First-principles data

Crystal, Symmetry, Method, Result
FLaS2Sr, "P4/nmm, #129", r2SCAN shifted to the HSE06 gap, ordinary index no at 589 nm (E ⊥ c) 2.22; refractive index at 589 nm for light polarized along c 2.36
Ca2GeRhSn, "C2/m, #12", r2SCAN, mean atomic volume 23.5 Å3/atom
CaCl6In2Mg, "R-3, #148", HSE06, computed bandgap energy 4.41 eV
AuO4V, "Cc, #9", HSE06, computed bandgap energy 3.01 eV